Ag3Cu intermetallic in No. 129 / DFT (PBEsol) / lowest zone-center optical phonon frequency (negative if imaginary): 50.40 cm-1
Ta3VCr2Co2 intermetallic in No. 107 / RPA@PBEsol (remark: doubtful: it includes the strain energy of another functional's geometry) / ΔE_mix vs. P4/mmm Ta2CrCo and P4/mmm V2CrCo: 3.624 meV atom⁻¹
Mg2ZrFeRh4 intermetallic in No. 123, Li_{Mg} defect (site 1 of 2), site fraction 1/8 / r2SCAN+rVV10 / density of states within about 0.4 eV of the Fermi energy: 0.327 states/eV per atom / spin polarization near E_F: -0.87 % / total magnetization of the cell: 17.07 μ_B / largest on-site spin moment: 3.483 μ_B
ZrMo3S5Te3 in No. 156, Te_{S}× defect (site 2 of 5), 36 atoms/cell / r2SCAN+D3(BJ) / density of states within about 0.4 eV of the Fermi energy: 0.185 states/eV per atom / spin polarization near E_F: 29.89 % / largest on-site spin moment: 0.330 μ_B